{"formula": "Sr2RhMnN", "sg": "P4/mmm", "xc": "MS0", "net spin moment [μB per atom]": 0.9}
{"formula": "Sr2TiBiO6", "sg": "R-3", "xc": "OFR2", "remark": "doubtful: it includes the strain energy of another functional's geometry", "enthalpy of formation [eV atom⁻¹]": -2.5}
{"formula": "NbRu2Al6", "sg": "Fmmm", "xc": "DFT (PBEsol)", "enthalpy of formation [eV atom⁻¹]": -0.4}
{"formula": "Ta2NbC3", "sg": "Cmcm", "xc": "AM05", "electronic DOS in a window of about ±0.4 eV centered on the Fermi energy [states/eV per atom]": 0.315}
{"formula": "LaGe2BiO6", "sg": "R-3", "case": "on the lattice of LaSn2BiO6", "xc": "r2SCAN meta-GGA", "average nearest-neighbour interatomic distance [Å]": 2.034, "average of the 3 shortest interatomic distances from the Ge site [Å]": 1.974}
{"formula": "Rb2BaCd2S4", "sg": "C2/m", "xc": "PBEsol+D3(BJ)", "remark": "doubtful: it includes the strain energy of another functional's geometry", "enthalpy of formation [eV atom⁻¹]": -1.2}
{"formula": "Fe2CuPdTe8", "sg": "C2/m", "xc": "MACE-MPA-0 (machine-learned potential)", "softest optical mode frequency at q = 0 (negative if unstable) [1/cm]": 47.74}
{"formula": "Sr2CuO2I", "sg": "R-3m", "case": "biaxial ε_∥ = -2.4%, (0001) plane", "xc": "evGW0@r²SCAN", "calculated smallest direct gap [eV]": 4.192}
{"formula": "LuAu2O4", "sg": "I4_1/a", "xc": "r2SCAN meta-GGA", "remark": "doubtful: the cells may be in different spin or electronic states, so their differences needn't come from the stated change", "electronic DOS in a window of about ±0.4 eV centered on the Fermi energy [states/eV per atom]": 0.533}
{"formula": "Ti2Co3NiSiGe3", "sg": "P1", "case": "uniaxially strained by -1% along [100]", "xc": "r2SCAN meta-GGA", "calculated bandgap [eV]": 0.0}
{"formula": "Sc2Ni6B", "sg": "Fm-3m", "case": "+2.4% uniaxial strain along [110], other dimensions held", "xc": "DFT-LDA", "calculated bandgap [eV]": 0.0}
{"formula": "V5ReFe4", "sg": "P4/mmm", "xc": "rVV10", "remark": "without LO-TO splitting", "ω_max(Γ) [1/cm]": 315}